Simulation summary

[r²SCAN+rVV10] CrAsS4 (C2/m), relaxed from C2/m polymorph 1: shortest distance from Cr to another atom = 2.392 Å